DFT results

1. Zn-on-Si substitutional defect near the amorphous SiO$_{2}$/amorphous InGaZnO$_{4}$ heterointerface, 1.0 Å into the amorphous SiO2 from interface 1, at a site bonded to 4 O, Fermi level at the VBM of amorphous InGaZnO4, against hcp Zn and Si: r²SCAN (remark: one site in one model; includes a wider rearrangement of the stack; not converged with the cell's size; not checked against measurements) ΔH$_{f}$ (q = +2) 7.30 eV, ΔH$_{f}$ (q = +1) 7.44 eV
2. O vacancy near the interface of ZrO$_{2}$/SiO$_{2}$ on Si(001), 2.3 Å into the amorphous SiO2 from interface 3, the second interface of SiO2 with ZrO2, at a site bonded to 2 Si, Fermi level at the VBM of Si, against O2 molecules: r²SCAN (remark: one site in one model; not checked against measurements) ΔH$_{f}$ (q = 0) 5.77 eV
3. NH$_{2}$NH on CH$_{2}$CHCH$_{2}$-precovered Rh(211) (2.8 CH$_{2}$CHCH$_{2}$/nm²), slab area 1.07 × 10⁻¹⁴ cm² per cell: RPBE//rev-vdW-DF2 (remark: the same calculation in rev-vdW-DF2 missed its lab check on clean surfaces; the layer rearranges into a higher form than its reference, and a lower one may exist) formation energy w.r.t. NH$_{3}$(g) + H$_{2}$(g) 2.12 eV, adsorption energy penalty vs. the clean surface (positive = weaker binding) 0.82 eV
4. H interstitial defect in the vicinity of the orthorhombic Hf$_{0.5}$Zr$_{0.5}$O$_{2}$(100)/a-Al$_{2}$O$_{3}$ interface, 3.5 Å into the amorphous Al2O3 from interface 1, bonded to 1 O at charge +1, bonded to 2 Al at charge -1, Fermi level at the VBM of orthorhombic Hf0.5Zr0.5O2, against H2 molecules: r²SCAN (remark: one site in one model; its depth differs with its charge; not checked against measurements) ΔH$_{f}$ (q = +1) -2.39 eV
5. CH$_{2}$C(CH$_{2}$)NC(CH$_{2}$)N adsorbed on the (010) surface of NiSi with mixed Ni/Si termination (lattice parameters b < a < c): RPBE//rev-vdW-DF2 (remark: the same calculation in rev-vdW-DF2 missed its lab check; the surface itself rearranges) ΔE$_{form}$ with CH$_{4}$, NH$_{3}$ and H$_{2}$ gases as the energy reference 7.14 eV
6. Ir(C2H4)Cp adsorbed on Ir(211) precovered with 4.4 CO per nm², slab area 1.82 × 10⁻¹⁴ cm² per cell: optB88-vdW//rev-vdW-DF2 (remark: the same calculation in rev-vdW-DF2 missed its lab check on clean surfaces) formation energy E$_{f}$ with respect to solid iridium and gaseous CH$_{4}$ and H$_{2}$ 5.41 eV
7. interstitial O near the interface of amorphous HfO2 on amorphous InGaZnO4, 1.1 Å into the amorphous InGaZnO4 from interface 1, bonded to 1 Hf + 1 O + 1 Zn at charge +2, bonded to 2 In + 1 Zn at charge -2, Fermi level at the VBM of amorphous InGaZnO4, against O2 molecules: r²SCAN (remark: one site in one model; includes a wider rearrangement of the stack; not checked against measurements) ΔH$_{f}$ (q = +1) 0.33 eV
8. SiHI2 adsorbed on Si-terminated Mo3Si(110) precovered with 8.9 Si per nm², 1.35 nm² cell: RPBE//rev-vdW-DF2 (remark: the same calculation in rev-vdW-DF2 missed its lab check on clean surfaces; an adsorbed state may be short-lived) ΔE$_{form}$ with HI, SiH$_{4}$ and H$_{2}$ gases as the energy reference -1.16 eV, adsorption energy penalty vs. the clean surface (positive = weaker binding) 0.95 eV
9. Al(N(CH3)2)(acac) adsorbed on Al-terminated NiAl(100), acac: acetylacetonate: optB88-vdW//rev-vdW-DF2 (remark: the same calculation in rev-vdW-DF2 missed its lab check) formation energy relative to Al(s), CH$_{4}$(g), H$_{2}$O(g), NH$_{3}$(g) and H$_{2}$(g) 1.44 eV
10. interstitial O near the interface of SiO2 on the polar faces of 4H-SiC, 2.2 Å into the 4H-SiC from interface 2, the C face, (000-1), of 4H-SiC against SiO2, bonded to 3 Si at charge +2, bonded to 1 C + 2 Si at charge -2, Fermi level at the VBM of 4H-SiC, against O2 molecules: r²SCAN (remark: one site in one model; not checked against measurements) ΔH$_{f}$ (q = 0) -0.36 eV
11. interstitial F in amorphous In-Zn oxide (In:Zn = 1:1), at a site where it rests at charge -1 as a fluoride ion, with F bonded to Zn at 2.06 Å, In at 2.12 Å, Fermi level at the conduction band minimum, against ½F2: r²SCAN (remark: a learned potential made the glass; not checked against measurements; one site in one model; includes a lasting rearrangement of the glass) charged-state formation energy (q = -1) -3.37 eV
12. SiH$_{3}$ on Ru(0001) with 6.9 preadsorbed Cl atoms per nm², slab area 1.02 × 10⁻¹⁴ cm² per cell: optB88-vdW//rev-vdW-DF2 (remark: the same calculation in rev-vdW-DF2 missed its lab check on clean surfaces) formation energy w.r.t. SiH$_{4}$(g) + H$_{2}$(g) -0.87 eV, adsorption energy penalty vs. the clean surface (positive = weaker binding) 1.51 eV